| Formula | Symmetry | System | Functional | Remark | Surface energy σ [J m-2] |
|---|---|---|---|---|---|
| rhombohedral Y2Se3 (yttrium sesquiselenide) | R-3c | (0001) surface, thickness t = 9.6 Å | PET-OMat-S (machine-learned potential) | - | 0.11 |
| hexagonal Y6Ga2Al | P-62m | (10-10) surface, thickness t = 13.5 Å | HSE12s | doubtful: it includes the strain energy of another functional's geometry | 0.96 |
| tetragonal Sc5Au4In | P4/mmm | (101) surface, thickness t = 13.2 Å | PET-OMat-S (machine-learned potential) | - | 1.24 |
| monoclinic HfNbCoSi2 | C2/m | (010) surface, thickness t = 5.7 Å | HSE06 | doubtful: it includes the strain energy of another functional's geometry | 2.73 |
| Pt4AgCu5 | P4/mmm | (101) surface, 10.8 Å film | optPBE-vdW | doubtful: it includes the strain energy of another functional's geometry | 1.68 |
| orthorhombic Ti3GeC | Cmcm | (110) surface, thickness t = 12.1 Å | LDA | doubtful: it includes the strain energy of another functional's geometry | 2.88 |
| Sc5RuAu4 | P4/mmm | (101) surface, 12.9 Å film | SevenNet-l3i5 (machine-learned potential) | - | 1.18 |
| cubic VMn2Ga | Fm-3m | (110) surface, thickness t = 4.1 Å | PET-OMat-S (machine-learned potential) | - | 1.87 |
| orthorhombic Hf2AlSi2 | Immm | (100) surface, thickness t = 7.7 Å | LDA | doubtful: it includes the strain energy of another functional's geometry | 2.06 |
| Co4AgAl5 | P4/mmm | (110) surface, 8.0 Å film | r2SCAN+rVV10 | - | 2.32 |
| tetragonal La2Rh2In | P4/mbm | (100) surface, thickness t = 7.6 Å | SevenNet-l3i5 (machine-learned potential) | - | 0.71 |
| cubic Fr2TlRhF6 | Fm-3m | (110) surface, thickness t = 6.5 Å | TM | doubtful: it includes the strain energy of another functional's geometry | 0.30 |
| orthorhombic TiV2C2 | Immm | (010) surface, thickness t = 4.0 Å | LDA | doubtful: it includes the strain energy of another functional's geometry | 2.84 |
| rhombohedral Ta6Ru7 | R-3m | (10-11) surface, thickness t = 13.1 Å | BEEF-vdW | doubtful: it includes the strain energy of another functional's geometry | 2.60 |
| KRuPb2O6 | P21/c | (010) surface, 6.3 Å film | PBEsol | - | 0.32 |
| monoclinic Au2CuSn3 | C2/m | (100) surface, thickness t = 19.5 Å | PET-OMAD-S (machine-learned potential) | - | 0.89 |
| tetragonal YPd2Sn2 | P4/nmm | (100) surface, thickness t = 4.4 Å | r2SCAN | - | 0.90 |
| tetragonal NaBGeO4 | I-4 | (100) surface, thickness t = 9.6 Å | vdW-DF-cx | doubtful: it includes the strain energy of another functional's geometry | 1.46 |
| rhombohedral Mo2AlC | R3m | (11-20) surface, thickness t = 7.5 Å | MACE-MPA-0 (machine-learned potential) | - | 2.50 |
| tetragonal Ti2TaGe2 | P4/mbm | (100) surface, thickness t = 13.5 Å | HSE03+SOC | doubtful: it includes the strain energy of another functional's geometry | 2.55 |
| hexagonal La3Ir2PtSn3 | P-62m | (10-10) surface, thickness t = 19.4 Å | PET-OMAD-S (machine-learned potential) | - | 1.03 |
| rhombohedral Pt2Sn3 | R-3c | (10-11) surface, thickness t = 11.1 Å | r2SCAN+SOC | doubtful: it includes the strain energy of another functional's geometry | 1.06 |
| tetragonal Ru4CoAl5 | P4/mmm | (110) surface, thickness t = 6.3 Å | r2SCAN+rVV10 | doubtful: it includes the strain energy of another functional's geometry | 2.64 |
| monoclinic HgPb2Br4 | C2/m | (001) surface, thickness t = 21.7 Å | r2SCAN | - | 0.17 |